crystal, symmetry, functional, magnetization M [μ_B/atom]
Zr6PtPb, F4132, DFT (r2SCAN), 0.00
GaCr5Se8, C2/m, DFT (r2SCAN), 1.07